{"formula": "CuLuAs2", "sg": "P4/nmm, tetragonal", "xc": "DFT-r2SCAN", "unit-cell edge length a [Å]": 3.830, "c [Å]": 9.748, "crystal density [g/cm³]": 9.019, "average nearest-neighbour interatomic distance [Å]": 2.644, "shortest interatomic distance d_min [Å]": 2.492}
{"formula": "Pd3AuCu2Sn8", "sg": "Pm", "xc": "DFT-PBEsol", "calculated band gap [eV]": 0.0}
{"formula": "ZrTl2Br6", "sg": "C2/m, monoclinic", "xc": "TM", "electron band mass [m_0]": 1.59}
{"formula": "NiRuHfSi2", "sg": "I-4m2, tetragonal", "case": "neutral Ni on the Hf site, 25-atom supercell, referenced to the pure elements", "xc": "DFT-PBEsol", "formation energy [eV]": 2.9}
{"formula": "PdCo6", "sg": "P-3m1, trigonal", "xc": "vdW-DF", "formation energy [eV per atom]": 0.1}
{"formula": "SnSb3Te6", "case": "Se at the Te position (site 3 of 6) in a sheet, substitution level 1/12", "xc": "DFT-PBEsol", "density of states within about 0.4 eV of the Fermi energy [states/eV per atom]": 0.368}
{"formula": "Bi3In4", "sg": "R-3, rhombohedral", "xc": "DFT-r2SCAN", "density of states within about 0.4 eV of the Fermi energy [states/eV per atom]": 0.435}
{"formula": "Pt2Mo", "sg": "C2/m, monoclinic", "xc": "DFT-PBEsol", "density of states within about 0.4 eV of the Fermi energy [states/eV per atom]": 0.580}